TaVNi6 [Pmm2] (+2.4% biaxial strain parallel to (010)) was studied in PBEsol, where its density of states within about 0.2 eV of the Fermi level equals 0.761 states/eV per atom, its energy relative to the unstrained cell equals 17.23 meV/atom and its mean in-plane stress, positive in tension equals 9.968 GPa.
Within revTPSS, MnRh2Al4 [R-3m] (using the MnCo2Al4 cell parameters) is found to have a density of states within about 0.2 eV of the Fermi level of 0.310 states/eV per atom, a spin polarisation near the Fermi level of -13.89 % and a largest spin moment on one atom of 2.819 μB.
Within LDA, Pd4In [Imma] (on the lattice of Au4In) is found to have a density of states within about 0.2 eV of the Fermi level of 0.948 states/eV per atom.
WC [P4/nmm] was studied in PBEsol, where its density of states within about 0.2 eV of the Fermi level equals 0.449 states/eV per atom and its mean Fermi velocity equals 7.409 10⁵ m/s.
Al4N2AsSb [P3m1] (under 10 GPa) was studied in vdW-DF-C09, where its density of states within about 0.2 eV of the Fermi level equals 0.248 states/eV per atom.
YCu2GeP [I4mm] was studied in r2SCAN, where its density of states within about 0.2 eV of the Fermi level equals 0.443 states/eV per atom.
Ti2Co7 [C2/m] was studied in PBEsol (remark: doubtful: it relaxed to a cell whose proportions differ from the given one's by over 8%), where its density of states within about 0.2 eV of the Fermi level equals 1.357 states/eV per atom, its spin polarisation near the Fermi level equals -53.30 % and its largest spin moment on one atom equals 1.316 μB.
Within PBEsol+SOC, Y8Ni [P-62m] is found to have a density of states within about 0.2 eV of the Fermi level of 1.274 states/eV per atom.
Mg3VNi4 [R-3m] (uniaxial [11-20] strain of -2.4%) was studied in PBEsol, where its density of states within about 0.2 eV of the Fermi level equals 0.812 states/eV per atom, its energy relative to the unstrained cell equals 3.174 meV/atom and its uniaxial stress, positive in tension equals -2.988 GPa.
Within optB88-vdW, La3S4 [R-3m] is found to have a density of states within about 0.2 eV of the Fermi level of 0.284 states/eV per atom.
Within r2SCAN, Pt5Ni4Co [P4/mmm] ([110], [001] shear strain component = +3.6%) is found to have a density of states within about 0.2 eV of the Fermi level of 0.965 states/eV per atom, a spin polarisation near the Fermi level of -61.24 % and a largest spin moment on one atom of 2.140 μB.
Mo2RhPt [Cmmm] was studied in LAK, where its density of states within about 0.2 eV of the Fermi level equals 0.664 states/eV per atom and its mean Fermi velocity equals 5.005 10⁵ m/s.
Within PBEsol, Mg5PdIn2 [I4/mmm] (-0.5% biaxial strain parallel to (001)) (remark: doubtful) is found to have a density of states within about 0.2 eV of the Fermi level of 0.330 states/eV per atom.
Within r2SCAN, MoIr5Si4 [P4/mmm] is found to have a density of states within about 0.2 eV of the Fermi level of 0.382 states/eV per atom.
Within PBEsol, PdGe3 [Pmmn] (remark: doubtful) is found to have a density of states within about 0.2 eV of the Fermi level of 0.380 states/eV per atom.
Within PBEsol, Ru3Co2Rh3 [Pmm2] (under 5 GPa) is found to have a density of states within about 0.2 eV of the Fermi level of 1.219 states/eV per atom, a spin polarisation near the Fermi level of 2.76 % and a largest spin moment on one atom of 1.172 μB.
VCo3 [Pm-3m] (+3% biaxial strain in the (111) plane, other dimensions held) was studied in SCAN, where its density of states within about 0.2 eV of the Fermi level equals 0.646 states/eV per atom and its mean Fermi velocity equals 2.972 10⁵ m/s.
Ta4Pd [I4/m] (under 7.5 GPa) was studied in BEEF-vdW, where its density of states within about 0.2 eV of the Fermi level equals 0.899 states/eV per atom.
Nb3TeSe5 [Cm] was studied in LDA, where its density of states within about 0.2 eV of the Fermi level equals 0.414 states/eV per atom.
PrFeSi [P4/nmm] was studied in PBEsol, where its density of states within about 0.2 eV of the Fermi level equals 4.309 states/eV per atom.
Nb5Ag [Cmmm] (+1.6% strain along [001], no Poisson relaxation) was studied in PBEsol, where its density of states within about 0.2 eV of the Fermi level equals 0.948 states/eV per atom, its energy relative to the unstrained cell equals 3.346 meV/atom and its uniaxial stress, positive in tension equals 3.936 GPa.
Mn4Pt2CuAg [C222] was studied in BEEF-vdW, where its density of states within about 0.2 eV of the Fermi level equals 0.439 states/eV per atom, its spin polarisation near the Fermi level equals -7.27 % and its largest spin moment on one atom equals 3.681 μB.
1T-TaTe2 [P-3m1] was studied in BEEF-vdW, where its density of states within about 0.2 eV of the Fermi level equals 0.639 states/eV per atom, its mean Fermi velocity equals 4.738 10⁵ m/s and its energy relative to the P63/mmc structure equals 8.08 meV/atom.
Within r2SCAN, Fe5Co2 [C2/m] is found to have a density of states within about 0.2 eV of the Fermi level of 0.352 states/eV per atom, a spin polarisation near the Fermi level of -28.93 % and a largest spin moment on one atom of 2.732 μB.
Cd3PdGa3Sn2 [P-62m] was studied in PBEsol (remark: doubtful), where its density of states within about 0.2 eV of the Fermi level equals 0.382 states/eV per atom.
Within LDA, Ag3AuZn [C2/c] is found to have a density of states within about 0.2 eV of the Fermi level of 0.288 states/eV per atom.
Ta2ZnC [R-3m] was studied in r2SCAN, where its density of states within about 0.2 eV of the Fermi level equals 0.255 states/eV per atom, its mean Fermi velocity equals 3.957 10⁵ m/s, its shear modulus (Hill average) equals 101.1 GPa, its Young's modulus (Hill average) equals 258.6 GPa, its elastic constant C11 equals 367.8 GPa and its elastic constant C12 equals 142.1 GPa.
Within MS-PBEl, SrCd3Al2 [P6/mmm] is found to have a density of states within about 0.2 eV of the Fermi level of 0.344 states/eV per atom.
Within PBEsol, AlAg5Zn2 [I4/mmm] (remark: doubtful: the k-mesh, or the interpolation on it, may be too coarse) is found to have a density of states within about 0.2 eV of the Fermi level of 0.229 states/eV per atom.
Within r2SCAN, Ta5Mn3 [P4/mmm] is found to have a density of states within about 0.2 eV of the Fermi level of 0.311 states/eV per atom.
Within HISS, B2 VRu [Pm-3m] (under 4 GPa) is found to have a density of states within about 0.2 eV of the Fermi level of 1.107 states/eV per atom and a mean Fermi velocity of 4.375 10⁵ m/s.
Hf3FeIr2 [P4/mmm] (+2.4% biaxial strain parallel to (001)) was studied in SOGGA (remark: doubtful), where its density of states within about 0.2 eV of the Fermi level equals 0.597 states/eV per atom.